formula & symmetry & system & method & remark & result & expt. \\
\hline
marcasite-type RuAs$_2$ & - & +2% strain applied along the [001] axis & r2SCAN meta-GGA & - & distance from As to its farthest first-shell neighbor 2.484 Å; strain averaged over the two transverse directions -0.342 % & - \\
tetragonal Ge$_2$SiC & P$\bar{4}$m2, #115 & +2.25% strain applied along the [110] axis & TASK & - & electronic density of states near the Fermi level (within about 0.2 eV) 0.023 states/eV per atom & - \\
trigonal SrRhO$_6$I & P312, #149 & - & BLYP & - & directionally averaged hole effective mass (harmonic mean) 1.590 m₀; Voigt–Reuss–Hill shear modulus 39.18 GPa; Hill-averaged Young's modulus 100.6 GPa; elastic stiffness constant C$_{11}$ 165.5 GPa; elastic stiffness constant C$_{12}$ 71.87 GPa & - \\
rhombohedral Mg$_2$ScTaO$_6$ & R3, #146 & - & LMBJ & - & conduction-band effective mass 1.84 m₀ & - \\
tetragonal ordered GeSe$_{0.25}$Te$_{0.75}$ & P4/mmm, #123 & - & r2SCAN meta-GGA & - & ΔH$_f$ -0.01 eV per atom & - \\
trigonal ordered InP$_{0.25}$As$_{0.75}$ & P3m1, #156 & - & PET-OMat-S (machine-learned potential) & without LO-TO splitting & highest optical phonon frequency at Γ 292 cm-1 & - \\
orthorhombic TiSn$_3$O$_8$ & Immm, #71 & - & rigid-ion Morse (force field) & - & cell volume per atom 11.6 A^3/atom & - \\
monoclinic CuSn & P2$_1$/m, #11 & - & HSE06 hybrid DFT & - & min. optical phonon freq. at Γ (imag. as negative) 80.36 cm-1 & - \\
tetragonal Li$_3$UO$_4$ & I4/mmm, #139 & - & DFT (PBEsol) & - & calculated bandgap energy 0.17 eV & - \\
rhombohedral ordered AlP$_{0.75}$Sb$_{0.25}$ & R3m, #160 & +1.2% strain applied along the [0001] axis & HSE06 hybrid DFT & - & calculated bandgap energy 0.59 eV & - \\
orthorhombic Ba$_2$Mn$_4$PbGe$_3$ & Amm2, #38 & - & r2SCAN meta-GGA & doubtful: it relaxed to a cell whose proportions differ from the given one's by over 8% & electronic density of states near the Fermi level (within about 0.4 eV) 0.321 states/eV per atom; spin polarization P close to the Fermi level 30.83 %; maximum zone-centre phonon frequency ω$_{max}$ of the modelled cell 223.3 cm-1; maximum local spin moment 4.108 μB & - \\
orthorhombic SrIn$_2$O$_4$ & Pnma, #62 & (001) plane strained biaxially by +1.6% & r2SCAN meta-GGA & - & distance from Sr to its farthest first-shell neighbor 2.799 Å; strain perpendicular to the (001) plane -1.344 % & - \\
monoclinic Y$_2$Zr$_2$O$_7$ & C2/m, #12 & - & r²SCAN+rVV10 & doubtful: it includes the strain energy of another functional's geometry & ΔH$_f$ -3.79 eV per atom & Y2Zr2O7 (Fm-3m): formation enthalpy -985.18 kcal/mol (298 K) \\
Ta2PdAuAl2 & C2/m & - & HSE03 & - & B$_0$ 191 GPa & - \\
Cs3RbPd2Te4 & C2 & - & r2SCAN meta-GGA & - & calculated bandgap energy 0.98 eV & - \\
rhombohedral K$_2$BaMoWO$_8$ & R3m, #160 & - & TPSS & doubtful: it includes the strain energy of another functional's geometry & ΔH$_f$ -2.31 eV per atom & - \\